formula & system & theory & remark & nuclear quadrupole interaction constant C_Q(¹¹⁵In) [MHz] \\
\hline
a-InGaZnO4 (cooling rate 3 K/ps) & In atom (bonded to 6 O; 3.99 Å from the defect) at an O vacancy holding one H (charge +1; as H on metal; the missing O was bonded to 2 Ga and 2 Zn; nearest metals Zn at 1.6 Å, Zn at 2.2 Å, Ga at 2.3 Å, Ga at 2.6 Å and Ga at 3.5 Å) & HSE06 on r2SCAN geometries & such values missed their lab check, which had only other elements; a learned potential made the glass & 231 \\